| crystal | space group | system | theory | remark | net p spin on the atom (in its PAW sphere) [electrons] |
|---|---|---|---|---|---|
| o-hafnium dioxide | Pca21 | substitutional scandium on the hafnium site complexed with substitutional nitrogen on the oxygen site, charge +3, spin 1/2, on the O site with 3 Hf at a mean 2.10 Å, about C1 symmetry, nucleus: O with 4 Hf at 2.12 to 2.28 Å, 2.51 Å from the atom with the most spin | hybrid DFT (HSE06) | the electron may be partly the host's own | 0.014 |